{"compound": "Sr₂CN₂Cl₂", "space_group": "C2/m, #12", "system": "(010) facet, 6.3 Å thin film", "method": "DFT (PBEsol)", "average nearest-neighbor distance ⟨dNN⟩ [Å]": 2.067, "distance between the top and bottom atomic planes of the slab [Å]": 4.557, "closest atom–atom distance [Å]": 1.233}
{"compound": "Ag₂Ti₃TeP₆O₂₄", "space_group": "R3, #146", "method": "DFT (PBEsol)", "reciprocal of the direction-averaged inverse hole effective mass [m0]": 3.293}
{"compound": "HfNF", "space_group": "F-43m", "system": "(110) surface, 5.4 Å film", "method": "AM05", "calculated direct band gap [eV]": 2.942}
{"compound": "ScCu₂InO₄", "space_group": "C2/m, #12", "system": "(010) facet, 4.9 Å thin film", "method": "PBEsol+U", "valence band maximum below the vacuum level [eV]": 4.50}
{"compound": "ZrTiO₄", "space_group": "Pmmm, #47", "method": "DFT (PBE)", "volume per atom [Å³/atom]": 11.9}
{"compound": "BiYO2Te", "space_group": "I4mm", "system": "(100) surface, 5.8 Å film", "method": "DFT-LDA", "calculated band gap [eV]": 0.00}
{"compound": "RuNiAl₂", "space_group": "P4/mmm, #123", "system": "(110) facet, 8.4 Å thin film", "method": "DFT (PBEsol)", "average nearest-neighbor distance ⟨dNN⟩ [Å]": 2.480, "distance between the top and bottom atomic planes of the slab [Å]": 6.311, "closest atom–atom distance [Å]": 2.415}
{"compound": "CoNiSi₄", "space_group": "P4/mmm, #123", "system": "neutral v_Si center, 24-atom supercell", "method": "DFT-LDA", "N(E) within ~0.4 eV of EF [states/eV per atom]": 0.314}
{"compound": "IrCoNiAl3", "space_group": "P4mm", "system": "Ge substituting for Al (next to 6 Al, 4 Ir and 4 Ni), 16.7% Ge", "method": "PW91", "N(E) within ~0.4 eV of EF [states/eV per atom]": 0.412, "spin polarisation in the vicinity of the Fermi level [%]": 2.40, "net spin magnetisation per cell [μ_B]": 1.013, "largest single-site spin moment (m_max) [μ_B]": 0.494}
{"compound": "CdHgTe2", "space_group": "P3m1", "system": "neutral H interstitial, 36-atom cell, from the pure elements", "method": "DFT (PBEsol)", "remark": "doubtful", "formation energy [eV]": 1.24}
{"compound": "Hf3ZrN4", "space_group": "R-3m", "method": "PET-MAD-S 1.6 (machine-learned potential)", "remark": "without LO-TO splitting", "highest phonon wavenumber at q = 0 (without LO–TO splitting) [1/cm]": 517}
{"compound": "In₂GaAlN₄", "space_group": "P3m1, #156", "method": "HSE06@PBE", "calculated direct band gap [eV]": 1.535}
{"compound": "LiBaB₃S₆", "space_group": "Cc, #9", "method": "PBE+D3", "remark": "doubtful", "reciprocal of the direction-averaged inverse hole effective mass [m0]": 2.334}
{"compound": "Ruddlesden-Popper Sr₂FeO₄", "system": "(001) facet, 6.2 Å thin film", "method": "PET-OMat-S (machine-learned potential)", "E_surf [J/m²]": 0.53}
{"compound": "fcc Al", "system": "(111) facet, 11.7 Å thin film", "method": "DFT (PBEsol)", "E_vac − EF [eV]": 4.16, "measured": "work function 4.25 eV (single crystal, (111) face, clean surface)"}
{"compound": "Bi₃SbSeTe₅", "space_group": "Cm, #8", "system": "2D form, N = 2 layers", "method": "r²SCAN+rVV10", "remark": "doubtful", "valence band maximum below the vacuum level [eV]": 5.39}
{"compound": "corundum-type Ga₂O₃", "system": "(0001) facet, 4.5 Å thin film", "method": "DFT-LDA", "calculated direct band gap [eV]": 2.319, "measured": "bulk Ga2O3 (corundum, R-3c): smallest direct gap 5.32 eV"}
{"compound": "Cs₂Mg₂Br₃I₃", "space_group": "P6̄m2, #187", "method": "DFT (PBEsol)", "a-axis lattice constant [Å]": 7.938, "lattice parameter c [Å]": 6.723, "theoretical density [g/cc]": 4.231, "average nearest-neighbor distance ⟨dNN⟩ [Å]": 2.995, "average distance from Cs to its 12 nearest neighbors [Å]": 4.042}
{"compound": "TaNbAsP", "space_group": "Imm2, #44", "system": "(010) facet, 3.4 Å thin film", "method": "DFT (PBE)", "E_surf [J/m²]": 1.76}
{"compound": "TiSiO4", "space_group": "Cmmm", "method": "SevenNet-0 (machine-learned potential)", "volume per atom [Å³/atom]": 9.3}
{"compound": "WGeSi", "space_group": "I4mm, #107", "system": "Bi_Ge center, 1 out of 9", "method": "DFT (PBEsol)", "a-axis lattice constant [Å]": 3.280, "lattice parameter c [Å]": 8.132, "average bond length at the dopant site (10 nearest neighbors) [Å]": 2.772, "relative change in mean atomic volume [%]": 3.109}
{"compound": "ScBi2SbTe6", "space_group": "Cm", "system": "sheet, 1 layer", "method": "hybrid DFT (HSE06)", "remark": "doubtful", "electron affinity [eV]": 3.82}
{"compound": "Pt₃SeS₅", "system": "2D form", "method": "DFT (PBEsol)", "remark": "doubtful", "electron affinity [eV]": 4.61}
{"compound": "Ti₂SiGeN₄O₂", "space_group": "P1, #1", "method": "DFT (PBEsol)", "theoretical density [g/cc]": 3.210, "average nearest-neighbor distance ⟨dNN⟩ [Å]": 1.748, "a-axis lattice constant [Å]": 5.156, "b-axis lattice constant [Å]": 5.655, "lattice parameter c [Å]": 5.675, "average distance from Si to its 4 nearest neighbors [Å]": 1.713}